* Si on Ti's site in a stack of amorphous HfO2 between TiN(001) electrodes with 5.2 more O per nm², 0.9 Å from the electrode's outer plane at interface 1, at a site bonded to 5 N + 1 O, 8.6×10¹³ per cm²: LAK (remark: one site in one model; the defect moves or rebonds away from this site; includes another atom's leaving its site; not checked against measurements) E^f (electrode Fermi level, μ_Si from Si, μ_Ti from hcp Ti) 1.18 eV